Computed values

* Ba2NdRuO6 (100) surface [C2/m], terminated by O over 2 Ba, from the bulk band edges: HSE (remark: 4f levels left out) VBM depth below vacuum 4.41 eV
* CaInAlS4 (001) surface [Cmcm], terminated by a half layer of Ca over S, from the bulk band edges: r²SCAN VBM depth below vacuum 4.91 eV